formula  space group  system  functional  remark  defect formation enthalpy ΔH_f [eV]
La₂AgGa₂  C2/m  point defect V_La⁰ (11-fold site), vs. pure elements, 30 atoms/cell  HSE06  doubtful: it includes the strain energy of another functional's geometry  3.22
InAl₃B₂P₆  P1  point defect V_P⁰ (site 1 of 6), vs. pure elements, 24 atoms/cell  optB88-vdW  doubtful: it includes the strain energy of another functional's geometry  3.44
Cs₃KCl₄  Cmmm  point defect Cs_K⁰, vs. pure elements, 32 atoms/cell  PET-OMat-S (machine-learned potential)  -  -0.14
MgAg₈Sn₂  P1̄  point defect V_Ag⁰ (site 1 of 4), vs. pure elements, 33 atoms/cell  HSE06  doubtful: it includes the strain energy of another functional's geometry  0.53
RuIr  Cm  neutral Ir-on-Ru antisite (site 4 of 5), 30-atom cell, Ir-rich  PET-MAD-S 1.6 (machine-learned potential)  -  -0.05
In₅Al₂PAs₆  I4̄m2  point defect In_As⁰ (site 1 of 3), vs. pure elements, 28 atoms/cell  PBEsol  -  2.53
TaTe₂H  R3m  point defect V_Te⁰ (site 1 of 2), vs. pure elements, 28 atoms/cell  r²SCAN+rVV10  doubtful: it includes the strain energy of another functional's geometry  2.20
Pb₃SnSe₃Te  Amm2  point defect V_Pb⁰ (next to 5 Se and 1 Te), vs. pure elements, 32 atoms/cell  r2SCAN  -  1.73
BaMn2Sn2  I4/mmm  neutral Ba vacancy, 25-atom cell, from the pure elements  HSE06  doubtful: it includes the strain energy of another functional's geometry  3.34
Zr₃Ni₄Sb₂As₂  Fmm2  point defect V_Sb⁰, vs. pure elements, 33 atoms/cell  HSE06  doubtful: it includes the strain energy of another functional's geometry  4.76
InGa4Al3N8  Pm  neutral Ga-on-In antisite, 64-atom cell, from the pure elements  optB88-vdW  doubtful: it includes the strain energy of another functional's geometry  -1.95
Ba3ZrCr2O9  P-3m1  neutral Cr vacancy, 30-atom cell, from the pure elements  r2SCAN  doubtful  8.17
Ti₂Zr₂MoC₅  R3m  point defect Zr_Ti⁰ (site 2 of 2), vs. pure elements, 40 atoms/cell  HSE06  doubtful: it includes the strain energy of another functional's geometry  -0.12
RbMg4Bi3  P4/mmm  neutral Mg vacancy, 32-atom cell, from the pure elements  PET-OMAD-S (machine-learned potential)  -  1.57
MgCd₂S₃  P3m1  point defect V_Cd⁰ (site 1 of 2), vs. pure elements, 24 atoms/cell  r2SCAN  -  4.59
Mg₂CdZn₅O₈  P3m1  point defect Cd_Mg⁰ (site 2 of 2), vs. pure elements, 48 atoms/cell  LDA  doubtful: it includes the strain energy of another functional's geometry  3.24
CaMg₅Se₆  C2/m  point defect V_Se⁰ (site 1 of 2), vs. pure elements, 36 atoms/cell  PET-OMAD-S (machine-learned potential)  -  3.88
Mg₂OS  Pmmn  point defect Mgᵢ⁰, vs. pure elements, 32 atoms/cell  PET-OMat-S+D3(BJ) (machine-learned potential)  -  5.09
AgSbO₃  C2/m  point defect Hᵢ⁰, vs. pure elements, 30 atoms/cell  r²SCAN+D4  -  0.32
MgLaSn  I4/mmm  point defect V_La⁰, vs. pure elements, 30 atoms/cell  PBEsol  -  3.44
PbBPO₅  P3₁21  point defect Hᵢ⁰, vs. pure elements, 24 atoms/cell  r²SCAN-L  doubtful: it includes the strain energy of another functional's geometry  2.90
Mn₆CoPt  P4/mmm  point defect Pt_Co⁰, vs. pure elements, 32 atoms/cell  BEEF-vdW  doubtful: it includes the strain energy of another functional's geometry  -4.21
PtAu₄Ag  Cmc2₁  point defect V_Ag⁰, vs. pure elements, 36 atoms/cell  r2SCAN  -  0.85
Hf4NbZn5  P4/mmm  neutral Zn vacancy (site 3 of 3), 40-atom cell, from the pure elements  r2SCAN  -  1.87
Sr₂Bi₂O₅  P2₁/c  point defect V_O⁰ (site 2 of 3), vs. pure elements, 36 atoms/cell  HSE06  doubtful: it includes the strain energy of another functional's geometry  3.37
V2CuAl  P4/mmm  neutral Al-on-Cu antisite, 32-atom cell, from the pure elements  vdW-DF2  doubtful: it includes the strain energy of another functional's geometry  -0.40
Ir2BiO6  P-31m  neutral Bi-on-Ir antisite, 27-atom supercell, referenced to the pure elements  PET-OMat-S (machine-learned potential)  not the ground state  -0.66
TaPO₅  P4/nmm  point defect Oᵢ⁰, vs. pure elements, 28 atoms/cell  r2SCAN  -  1.89
Ag₃Al₅  P2/m  point defect V_Al⁰ (next to 3 Ag and 9 Al), Ag-rich limit, 32-atom supercell  r²SCAN+SOC  doubtful: it includes the strain energy of another functional's geometry  0.79
W₃MoS₆Se₂  P6̄m2  point defect V_S⁰ (site 3 of 3), vs. pure elements, 36 atoms/cell  r²SCAN+rVV10  -  3.38
Ba₆S₅Te  C2/m  point defect Hᵢ⁰, vs. pure elements, 36 atoms/cell  LDA  doubtful: it includes the strain energy of another functional's geometry  1.31
AlNbO₄  P2₁2₁2  point defect V_O⁰ (next to 1 Al and 2 Nb), vs. pure elements, 24 atoms/cell  rev-vdW-DF2  doubtful: it includes the strain energy of another functional's geometry  6.52